formula & space group & theory & calculated Eg [eV] \\
\hline
BaSrZr2O6 & R3m & HSEsol & 4.8 \\